Calculated properties

We ran HSE06 on interstitial molecular O₂ in amorphous InGaZnO₄ quenched at 3 K/ps (remark: a learned potential made the glass; not checked against measurements, and a related check on crystals missed) and found that its standard deviation over sites beside voids of the effective correlation energy U is 0.25 eV.